First-principles data

Pb2CdS2Se (I4/mmm), Ga substituting for Pb, 1 in 10 / r²SCAN / energy of substitution 0.9 eV
Fe4MoHf (F-43m) / TM / D(E) averaged from about 0.4 eV below to about 0.4 eV above E_F 1.226 states/eV per atom / spin polarization near the Fermi level 14.47 % / maximum local spin moment 1.959 Bohr magnetons
ordered Hf0.5Zr0.5Cu3 (Pmm2), Fe dopant on a Cu site (site 3 of 4), 1 of 24 replaced / r²SCAN / lattice parameter along the a axis 4.397 Å / b lattice parameter 5.588 Å / c 4.553 Å / ⟨d_NN⟩ (dopant site, 12-fold coordination) 2.677 Å / volume change per atom -0.344 %
Pt2Pd (I4/mmm), (110) surface, 3.9 Å film / PBEsol / specific surface energy 2.2 J/m^2
Cr7Mo (R-3m), vanadium dopant on a Cr site (site 3 of 3), 1 of 28 replaced / r²SCAN (remark: doubtful: the reference from which the result counts may be unsound) / energy of substitution -0.7 eV
NaCrSe2 (P-3m1) / r²SCAN / lattice parameter along the a axis 3.749 Å / c 6.837 Å
(100) Ag2AuSiSe4 surface (I-42m), 14.4 Å thick layer / r²SCAN / specific surface energy 0.3 J/m^2
(110) FeRuZrSc surface (F-43m), 8.9 Å thick layer / PBEsol / D(E) averaged from about 0.2 eV below to about 0.2 eV above E_F 1.102 states/eV per atom / spin polarization near the Fermi level -36.04 % / maximum local spin moment 1.993 Bohr magnetons
Mg2Cd3Se3Te2 (R3m), (11-20) surface, 4.4 Å film / PBEsol / VBM depth below vacuum 5.8 eV
Sc2HfIr2 (P-3m1), (11-20) surface, 6.7 Å film / r2SCAN+SOC / D(E) averaged from about 0.2 eV below to about 0.2 eV above E_F 0.836 states/eV per atom
SrGe2IBr5 (Cm) / HLE16 (remark: doubtful) / conduction-band effective mass 0.88 mₑ
Pb4CaSe5 (I4/m) / PBEsol / formation energy from the elements -0.8 eV per atom
Ga4InPt3Ca2 (C222) / vdW-DF3-opt2 / D(E) averaged from about 0.4 eV below to about 0.4 eV above E_F 0.453 states/eV per atom
In2MoSbO8 (Cmmm) / HSE06 (remark: not the ground state) / calculated widest gap in the density of states around E_F 2.149 eV / calculated energy gap between occupied and unoccupied states 2.149 eV / maximum local spin moment 0.599 Bohr magnetons
PdLa4PSe2 (P2/m) / HISS / V/N 28 Å³/atom
Ga3Nb3Ti7Sb3 (P-62m) / HSEsol (remark: doubtful: the average over energy may be far from the value at the Fermi level itself, and can even change the other way) / D(E) averaged from about 0.4 eV below to about 0.4 eV above E_F 0.590 states/eV per atom